Computed values

LiYMo2O8 in P-1 by HSE06 hybrid DFT => ΔHf -2.43 eV/atom
PrRuSi in Pnma by r2SCAN meta-GGA => ΔHf -0.71 eV/atom
Ti2Sr2BaO7 in I4/mmm, No. 139 by HSE06 hybrid DFT => ΔHf -3.19 eV/atom
AlFe3H in Pm-3m, No. 221 by r2SCAN meta-GGA => ΔHf -0.12 eV/atom
Fe4Zr3Si4 in Immm, No. 71 by r2SCAN meta-GGA => ΔHf -0.62 eV/atom
Bi2Ge2Se5 in P-3m1, No. 164 by r²SCAN+rVV10 => ΔHf -0.31 eV/atom
CdPt3O6 in Cmmm by r2SCAN meta-GGA => ΔHf -0.84 eV/atom
CrTa7 in R-3m, No. 166 by r2SCAN meta-GGA => ΔHf 0.06 eV/atom
ZnBa2Sb2 in Ibam, No. 72 by r2SCAN meta-GGA => ΔHf -1.08 eV/atom
Y2PS in R-3m, No. 166 by r2SCAN meta-GGA => ΔHf -2.15 eV/atom
CaCuN in P42/mmc by r²SCAN+rVV10 => ΔHf -0.69 eV/atom
Sn2Sb2Se5 in Pnma, No. 62 by r2SCAN meta-GGA => ΔHf -0.34 eV/atom [observed: Sn2Sb2Se5 (phase not stated): formation enthalpy -338.6 kJ/mol (298 K, EMF)]
CaBr2·2H2O in C2/m by r²SCAN+rVV10 => ΔHf -1.50 eV/atom
AgGd2KS4 in Cmcm, No. 63 by r2SCAN meta-GGA => ΔHf -1.83 eV/atom
stillwellite-type NdSiBO5 in P31, No. 144 by r2SCAN meta-GGA => ΔHf -3.22 eV/atom
ordered Sc2Te2.5S0.5 in C2/m, No. 12 by r²SCAN+rVV10 => ΔHf -1.46 eV/atom
MgCdSe2 in Pna21 by r2SCAN meta-GGA => ΔHf -1.12 eV/atom
CuWTi in P4/nmm, No. 129 by DFT-LDA => ΔHf -0.14 eV/atom
NiSn2 in Fm-3m by DFT (PBEsol) => ΔHf -0.22 eV/atom
GeTe2O6 in P21/c, No. 14 by r²SCANh => ΔHf -1.31 eV/atom
ZrSc4N5 in Immm, No. 71 by r2SCAN meta-GGA => ΔHf -2.17 eV/atom
SnSrLi2O4 in I-42m, No. 121 by r²SCAN+rVV10 => ΔHf -2.31 eV/atom
V2ZrO7 in Pa-3, No. 205 by HSE06 hybrid DFT => ΔHf -2.80 eV/atom
Sb3O4Cl in P2/c, No. 13 by r²SCAN+rVV10 => ΔHf -1.42 eV/atom